Simulation summary

When TaWRu4Rh2 (P4/mmm) is calculated with HSE12s, the computed E_gap is 0.00 eV.
We ran BEEF-vdW on NiAgCu3Al2 (Cm) (remark: doubtful: it relaxed to a cell whose proportions differ from the given one's by over 8%) and found that its computed E_gap is 0.00 eV.
When Cs2AuCdI (P4/nmm) (at 2 GPa) is calculated with HSE06, the computed E_gap is 0.00 eV.
When InAl3As2Sb2 (Pm) is calculated with HSE06, the computed E_gap is 1.31 eV.
We ran HSE06 on In2GaAlSb3As (P1) and found that its computed E_gap is 0.81 eV.
We ran vdW-DF on MgAgAs-type LuNiSb and found that its computed E_gap is 0.26 eV.
When Sc6CoNi3Zn2 (I4mm) (+0.8% biaxial strain in the (001) plane) is calculated with PBEsol, the computed E_gap is 0.00 eV.
We ran Hartree-Fock on Tl2Al2SeTe3 (P3m1) and found that its computed E_gap is 4.76 eV.
We ran HSE06 on BaCu2P2 (P4/nmm) and found that its computed E_gap is 0.00 eV.
We ran TASK on ordered Ga0.5Al0.5N (R-3m) (at 3 GPa) and found that its computed E_gap is 3.60 eV.
We ran HSE06 on Ag2POF5 (Imm2) and found that its computed E_gap is 3.77 eV.
When Ga2Al3O8 (C2/m) (+1% biaxial strain in the (010) plane) is calculated with PBEsol, the computed E_gap is 0.00 eV.